First-principles data

With PBE, we obtain for PdPt3Ge2Si2 [Pm] a Pt–neighbour distance averaged over the 10 closest atoms of 2.737 angstrom and a Pd–neighbour distance averaged over the 10 closest atoms of 2.728 angstrom.
Calculations on Pd3PtGe2Si2 [Pm] with PBEsol yield a Pt–neighbour distance averaged over the 10 closest atoms of 2.682 angstrom and a Pd–neighbour distance averaged over the 10 closest atoms of 2.690 angstrom.
Calculations on IrNi2Pt2Al5 [Cm] with PBEsol yield a Pt–neighbour distance averaged over the 10 closest atoms of 2.622 angstrom.
With PBEsol, we obtain for ordered PtGe0.125Si0.875 [Pm] a Pt–neighbour distance averaged over the 10 closest atoms of 2.675 angstrom.
Calculations on ordered PtGe0.25Si0.75 [Pm] with PBEsol yield a Pt–neighbour distance averaged over the 10 closest atoms of 2.682 angstrom.
With PBE, we obtain for LuZrPt4 [C2/m] a Pt–neighbour distance averaged over the 10 closest atoms of 2.917 angstrom.